A 2D slab of ZnBi<sub>2</sub>Te<sub>4</sub> (strained +3.6% along both in-plane axes) was studied in revPBE, where its strain energy equals 14.65 meV atom⁻¹ and its avg. in-plane σ<sub>2D</sub> (tension > 0) equals 2.742 N/m.